DFT results

formula	space group	method	result
tetragonal MgCo₄P₂	P4₂/mnm, no. 136	r²SCAN	nearest neighbours (Co–P) 2.21 Å; nearest neighbours (Mg–P) 2.60 Å
orthorhombic CaYRh₂In₄	Amm2, no. 38	r²SCAN	plasma frequency 4.17 eV; rms Fermi velocity 5.54 ×10⁵ m/s; resistivity times mean free path 16.4 ×10⁻¹⁶ Ω m²; lowest plasma frequency 3.83 eV; highest plasma frequency 4.41 eV; resistivity times mean free path along best axis 14.2 ×10⁻¹⁶ Ω m²
Ce2RhSi3	P6/mmm	r²SCAN	site moments (Rh) -0.06 μB
tetragonal NiRhPt₆	P4/mmm, no. 123	r²SCAN	field gradient Vzz (Ni) -6.90 ×10²¹ V/m²; field gradient's asymmetry (Ni) 0.00; quadrupole coupling size (Ni) 27.0 MHz; highest NQR line (Ni) 13.5 MHz; field gradient Vzz (Rh) -0.92 ×10²¹ V/m²; field gradient's asymmetry (Rh) 0.00